Calculated properties

DFT-r2SCAN gives cubic Ba₂O₆SeZn (Fm-3m, No. 225) (uniaxial strain ε = +2.4% along [001]) (remark: doubtful) a shortest O–neighbor distance in the first coordination shell of 1.830 Å. DFT-HSE06 predicts that R-Nb2O5 (C2/m) has a shortest O–neighbor distance in the first coordination shell of 1.756 Å and a distance from oxygen to the furthest atom in its first coordination sphere of 2.185 Å. DFT-HSE06 predicts that monoclinic KTlO (potassium thallium oxide) (C2/m, No. 12) has a shortest O–neighbor distance in the first coordination shell of 2.329 Å and a distance from oxygen to the furthest atom in its first coordination sphere of 2.759 Å. DFT-r2SCAN predicts that monoclinic MgO₁₆P₄Sn₂Zn (C2/m, No. 12) has a shortest O–neighbor distance in the first coordination shell of 1.482 Å and a distance from oxygen to the furthest atom in its first coordination sphere of 1.568 Å. DFT-r2SCAN predicts that monoclinic Ba₂O₈Si₃ (P2₁, No. 4) has a shortest O–neighbor distance in the first coordination shell of 1.580 Å and a distance from oxygen to the furthest atom in its first coordination sphere of 1.670 Å. DFT-r2SCAN gives monoclinic Na₃Mn₂BiO₆ (sodium manganese bismuth oxide) (C2, No. 5) a shortest O–neighbor distance in the first coordination shell of 1.933 Å and a distance from oxygen to the furthest atom in its first coordination sphere of 1.999 Å. DFT-r2SCAN gives ZnTa2O6 (C2) a shortest O–neighbor distance in the first coordination shell of 1.803 Å and a distance from oxygen to the furthest atom in its first coordination sphere of 2.169 Å. DFT-PBEsol gives monoclinic La₂AlLuO₆ (lanthanum aluminum lutetium oxide) (Pm, No. 6) a shortest O–neighbor distance in the first coordination shell of 1.769 Å and a distance from oxygen to the furthest atom in its first coordination sphere of 2.456 Å. DFT-HSE06 gives monoclinic CsNa₂OSe₃Ta (Cm, No. 8) a shortest O–neighbor distance in the first coordination shell of 1.788 Å and a distance from oxygen to the furthest atom in its first coordination sphere of 1.788 Å.